DFT results

compound  case  method  remark  quadrupole coupling C_Q of ⁷¹Ga [MHz]
InGaZnO4 in the amorphous state  Ga atom (bonded to 4 O; 3.91 Å from the defect) at an O vacancy (charge +2; the missing O was bonded to 2 Ga and 1 Zn; nearest metals Ga at 2.3 Å, Zn at 2.6 Å, Ga at 3.0 Å, Ga at 3.4 Å and Zn at 3.4 Å)  HSE06 on r²SCAN geometries  such values missed their lab check; a learned potential made the glass; the sign means little, as η is near 1  9.3